First-principles data

Al2HgS4 (No. 82) by r2SCAN+rVV10 -> magnetic moment per atom 0.00 μ_B/atom
orthorhombic tricopper germanide by r2SCAN -> magnetic moment per atom 0.00 μ_B/atom
bismuth arsenide (BiAs) (No. 160) by vdW-DF3-opt2 -> formation enthalpy -0.03 eV/atom
Hg2As3Br (C2/c) by r2SCAN+rVV10 -> formation enthalpy -0.21 eV/atom
dipotassium peroxide (K2O2) (No. 189) by r2SCAN -> maximum electromechanical coupling coefficient k_t² 1.0 %, maximum longitudinal piezoelectric strain coefficient 6.0 pC/N, maximum longitudinal piezoelectric stress coefficient 0.17 C m⁻², highest e31,f of a substrate-clamped film 0.26 C m⁻², largest g_33 over all crystal orientations 115.0 mV m/N, maximum energy harvesting figure of merit e31,f²/ε 1.3 GPa
NiCsI3 (No. 194) by r2SCAN+rVV10 -> electron DOS mass 4.91 m₀, lightest principal electron mass 2.68 m₀, electron effective mass in the heaviest direction 9.43 m₀, energy separation to the next conduction band at the CBM 0.31 eV, valence-band DOS effective mass 5.56 m₀, hole effective mass in the lightest direction 1.82 m₀
cubic perovskite MgCsH3 by r2SCAN -> crystallographic density D_x 3.49 g/cm³, energy relative to competing phases 56 meV/atom, energy of cohesion 2.16 eV/atom
Au4BaSb2 (No. 166) by r2SCAN+rVV10 -> magnetic moment per atom 0.00 μ_B/atom
Na6Te5 (No. 44) by r2SCAN -> magnetic moment per atom 0.00 μ_B/atom
Cu3K2CsAs2 (No. 166) by r2SCAN+rVV10 with independent particles and HSE06's gap, where absorption reaches 1 per μm (remark: by direct transitions alone, 0.11 eV above the indirect gap) -> threshold energy hν for an absorption coefficient of 1 per micron 1.96 eV
CsMg2SbH2 (P-3m1) by r2SCAN+rVV10 -> magnetic moment per atom 0.00 μ_B/atom
NbLiCs2O4 (No. 36) by G0W0 with spin-orbit coupling -> computed band gap 6.84 eV
BeZnCaN2 (No. 69) by r2SCAN -> atomic volume 12.3 Å3/atom
antiperovskite Mn3RhN (Pm-3m) by r2SCAN -> crystallographic density D_x 7.73 g/cm³, energy relative to competing phases -28 meV/atom, energy of cohesion 4.50 eV/atom, DOS at E_F 0.39 per eV per atom
AlIrCa (No. 63) by r2SCAN -> atomic volume 19.9 Å3/atom
TaSi (No. 63) by r2SCAN -> spin polarization of the current (negative for minority spin) 0.0 %, minimum plasma frequency over all directions 4.93 eV, plasma frequency maximized over polarization directions 7.19 eV, ρλ 9.7 10⁻¹⁶ Ω m², product of bulk resistivity and mean free path along the most favourable axis 6.2 10⁻¹⁶ Ω m², worst-axis ρλ product 14.3 10⁻¹⁶ Ω m²
PtRhSeBr5 (P-1) by r2SCAN+rVV10 -> computed band gap 0.92 eV
RbSn3As3 (Pnma) by r2SCAN+rVV10 -> magnetic moment per atom 0.00 μ_B/atom
delafossite YCuO2 (R-3m) by r2SCAN -> modulus of volume elasticity 128 GPa, shear modulus 36 GPa, modulus of elasticity 100 GPa
bismuth thiobromide (BiSBr) (No. 62), gap: own, wavelength: 589, thickness: 500 by PBE+D3 with independent particles and PBE+D3's gap -> ε_∞ (IPA) 8.80
Hf2Sc3KCs2S10 (No. 8) by r2SCAN+rVV10 -> lowest zone-center optical phonon frequency 44 cm^-1, maximum phonon frequency ω_max at Γ (with NAC) 370 cm^-1
lithium tetrathioantimonate (Li3SbS4) (No. 31) by rev-vdW-DF2, at 0 K, by one route -> P_s 58.0 μC/cm2
Ba3TeO4Br2 (No. 38) by r2SCAN+rVV10 -> formation enthalpy -2.48 eV/atom
AlYN2 (No. 156) by HSE06 -> computed lowest direct bandgap 4.01 eV